Computed values

Compound  Space group  Theory  Result
BaU2O6  Pnma  r²SCAN+U  crystal density 7.72 g/cm³; energy above the lowest-energy combination of other phases -3 meV per atom
InAl2GeO6  R-3  r²SCAN+U  crystal density 4.82 g/cm³